Calculated properties

ordered Hf₀.₅Ti₀.₅N in No. 187, point defect Bᵢ×, 36-atom supercell | DFT-LDA | density of states within about 0.4 eV of the Fermi level 0.325 states/eV per atom
Mn₂P in No. 189 | GGA-PBE | density of states within about 0.4 eV of the Fermi level 0.866 states/eV per atom | spin polarisation near the Fermi level 27.36 % | largest spin moment on one atom 2.692 μB [measured: ordered moment 1.68 μB (hexagonal, for Mn, 4.2 K, Mn II site)]
AuHg3S2 in Pmma | DFT-LDA | density of states within about 0.4 eV of the Fermi level 0.358 states/eV per atom
orthorhombic B₂Os | GGA-PBEsol | density of states within about 0.4 eV of the Fermi level 0.220 states/eV per atom
MoSe₂Te₂Ti in No. 156, point defect Vac_Ti×, 24-atom supercell | DFT-LDA | density of states within about 0.4 eV of the Fermi level 0.333 states/eV per atom
Ca₅Si₃ in No. 69, point defect Ni_Si (8-fold site), substituted fraction x = 1/12 | GGA-PBEsol | density of states within about 0.4 eV of the Fermi level 0.482 states/eV per atom
ordered SnSi₁.₅Ge₀.₅C₂ in No. 156, point defect Ge_C× (next to 1 Si), 40-atom supercell | r2SCAN meta-GGA | density of states within about 0.4 eV of the Fermi level 0.074 states/eV per atom
Au in No. 229, point defect Hᵢ×, 32-atom supercell | PBE+D3(BJ) | density of states within about 0.4 eV of the Fermi level 0.282 states/eV per atom